With r²SCAN, we obtain for Ba4Ga2O7 in No. 14 an rms atomic displacement of barium per Cartesian direction at 0 K of 0.040 Å, an rms atomic displacement of gallium per Cartesian direction at 0 K of 0.038 Å and an rms atomic displacement of oxygen per Cartesian direction at 0 K of 0.068 Å.